r²SCAN molecular dynamics run on O/Al(110) at a coverage of 2.2 atoms/nm², recoil ejection of Al from the surface, Al given momentum along the outward surface normal, 6 Al-Al and 2 Al-O bonds to the rest of the surface, Δz = 1.29 Å below the highest atom, 0.90 nm² cell, 0 K (remark: this method missed its lab check on differences between elements' cohesive energies; it probably has to squeeze past another atom) finished: recoil energy threshold = 8.29 eV, threshold recoil energy / frozen-atom removal energy = 1.54
r²SCAN molecular dynamics run on S-substituted monoclinic HfO2(-111) (3.1 S/nm² on O sites, starting from the bare surface), recoil ejection of S from the surface, outward normal impulse on an outermost sulfur atom bound to the surface via 2 hafnium neighbors, 1.31 nm² simulation cell at 0 K (remark: not checked against measurements) finished: recoil energy threshold = 7.77 eV, threshold recoil energy / frozen-atom removal energy = 1.09